Crystal & Space group & Case & Functional & Remark & Result \\
\hline
4H-carborundum & - & B-on-Si substitution complexed with a C-site vacancy, 4H polytype, charge 0, spin 1/2, on the hexagonal site of C and the quasi-cubic site of Si, about Cs symmetry, nucleus: Si with 4 C at 1.88 Å, 3.04 Å from the atom with the most spin, mean of 2 alike & r2SCAN on HSE06 geometries & the isotropic part lacks core polarization & ²⁹Si isotropic hyperfine coupling constant -27.0 MHz; ²⁹Si anisotropic hyperfine parameter b (with A∥ = a + 2b) -2.22 MHz \\
alpha-gallium mononitride & - & Na-on-Ga substitution, charge 0, spin 1, about Cs symmetry, nucleus: Ga with 4 N at 1.93 to 1.94 Å, 1.94 Å from the atom with the most spin, mean of 2 alike, the lower in isotropic coupling's size of 2 such & r2SCAN on HSE06 geometries & - & e²qQ/h for ⁶⁹Ga 13.3 MHz; net spin within the atom's Voronoi cell -0.008 electrons \\
nitrided SiO2 on Si(001) & - & Si atom (bonded to 3 O at 1.60 to 1.63 Å and 1 S at 2.10 Å; bonded to the added S; 2.2 Å into the amorphous SiO2 from the interface) at an N dangling bond (backed by two Si) with S in place of the N (charge 0; 2.1 Å into the amorphous SiO2 from the interface) in a stack & r2SCAN ΔSCF on HSE06 geometries & atoms' shifts narrowly missed their lab check; one small model of the interface; the frozen core made Si's shifts 12% too large in test molecules; includes this model's interface dipole & ΔEB(Si 2p) referenced to the mean EB inside the Si without the defect 3.59 eV \\
monoclinic (P21/c) Hf0.5Zr0.5O2 with Ba on 3.12% of the cation sites and compensating vacancies on 1.56% of the O sites & - & clamped to the polar phase's (001) plane at -3% biaxial strain, in its own lowest orientation, one quasi-random Zr16Hf15BaO63 cell & DFT-LDA & not checked against measurements & average low-frequency dielectric constant at constant strain 17.7; static εzz at fixed strain, z along the film normal, the long axis along z and the twofold axis normal to z 15.6; tr(ε∞)/3 5.20; lowest principal static κ at fixed strain 15.2; median principal value of the static relative permittivity tensor, constant strain 18.6; ε_max^S (static, largest principal value) 19.4 \\
alpha-quartz SiO2 & P3221 & B on Si's site next to P on Si's site, charge +1, spin 1/2, about C1 symmetry & r2SCAN on HSE06 geometries & - & total net spin on boron atoms -0.02 electrons; total net spin on oxygen atoms 1.03 electrons; total net spin on phosphorus atoms 0.00 electrons; total net spin on silicon atoms -0.01 electrons \\
pair of neutral V and In atoms in vacuum & - & putative electronic ground state & scalar-relativistic r2SCAN & - & energy spacing of the two most stable electronic configurations identified at an interatomic distance of 0.35 Å 0.56 eV; energy spacing of the two most stable electronic configurations identified at an interatomic distance of 0.4 Å 0.27 eV; energy spacing of the two most stable electronic configurations identified at an interatomic distance of 0.45 Å 0.08 eV; energy spacing of the two most stable electronic configurations identified at an interatomic distance of 0.5 Å 0.32 eV; energy spacing of the two most stable electronic configurations identified at an interatomic distance of 0.8 Å 0.90 eV; energy spacing of the two most stable electronic configurations identified at an interatomic distance of 0.9 Å 0.55 eV \\
Al(N(CH3)2)2(EtCp) adsorbed on Al/Ir-terminated IrAl(110) & - & - & optB88-vdW//rev-vdW-DF2 & the same calculation in rev-vdW-DF2 missed its lab check & Ead (negative = bound) -3.36 eV; formation energy relative to Al(s), CH₄(g), NH₃(g) and H₂(g) 6.63 eV \\
amorphous gallium zinc oxide (1:2 Ga:Zn) with one O replaced by F & - & O site originally coordinated by Ga (1.89 Å) and three Zn (1.96, 2.01 and 2.02 Å) & DD-PBE0 & a learned potential made the glass; not checked against measurements; one site in one model & ΔE for filling V_O with ½F₂ (q = 0 → +1, EF = E_CBM, negative if favorable) -3.87 eV; ΔE for filling V_O with ½F₂ (q = +2 → +1, EF = E_CBM, negative if favorable) -5.40 eV \\
gaseous SnCl(NH2)2 & - & name: diamidochlorotin & CCSD(T)//ωB97X-D3(BJ) & not checked against measurements & first vertical ionization energy 8.02 eV; adiabatic ionisation potential (AIP) 7.28 eV; vertical electron affinity 2.00 eV; adiabatic electron affinity (EA_a) 2.82 eV; negative-ion vertical detachment energy 3.60 eV \\
O-covered Mo(110) (0.50 ML, threefold sites, 2×1) & - & surface Mo atom (bonded to 2 O and 10 Mo, and to N of the adsorbate; 1.1 Å below the adsorbate-free surface's top heavy atom) beside intact adsorbed Hf(NMe2)4, at a coverage of 0.89/nm² & r2SCAN+rVV10 & partly dissociated, with a bond stretched by over 18%; at best metastable, as a reacted form is lower & minimum Mo–O bond length 2.06 Å; maximum bond distance r_max(Mo–O) 2.16 Å; shortest Mo–Mo bond length 2.51 Å; max. Mo-Mo bond distance 3.24 Å; surface–adsorbate Mo–N bond length 2.47 Å \\
HfO₂-on-SiO₂ dielectric stack on the (110) surface of silicon & - & Si atom (bonded to 3 O at 1.61 to 1.67 Å and 1 Si at 2.31 Å; 1.3 Å from the defect's centre; 1.4 Å into the amorphous SiO2 from the SiO2/HfO2 interface nearest the channel's upper face) at an O vacancy (charge 0; 2.5 Å into the amorphous SiO2 from the Si/SiO2 interface at the channel's upper face) in a stack & r2SCAN ΔSCF on HSE06 geometries & atoms' shifts narrowly missed their lab check; one small model of the interface; the frozen core made Si's shifts 12% too large in test molecules; includes this model's interface dipole & ΔEB(Si 2p) referenced to the mean EB inside the Si without the defect 2.88 eV \\
CoSi₂(111) without adsorbates, its outer trilayer consisting of one Co plane between two Si planes & - & surface Co atom (bonded to 7 Si, and to O of the adsorbate; 0.7 Å below the adsorbate-free surface's top heavy atom) beside intact adsorbed HCHO, at a coverage of 0.91/nm² & r2SCAN ΔSCF on r2SCAN+rVV10 geometries & its lab check passed, but had no case like this; its calibration, in a metal, may not carry over & Co 2p3/2 core-electron binding energy (CEBE) from EF on a scale anchored to one measured line 778.15 eV \\